- triclinic Tl2Sr11Zn23O36 (space group P1), treated as non-magnetic: HSE calculated electronic band gap 2.19 eV